Compound  Symmetry  Functional  Fermi-level DOS projected onto Y 4d orbitals (per eV per Y atom)  Fermi-level DOS projected onto Ag 4d orbitals (per eV per Ag atom)  Fermi-level DOS projected onto Ge 4s orbitals (per eV per Ge atom)  Fermi-level DOS projected onto Ge 4p orbitals (per eV per Ge atom)
tetragonal YAg<sub>6</sub>Ge<sub>2</sub>  P4/mmm, tetragonal  r²SCAN  0.63  0.048  0.059  0.32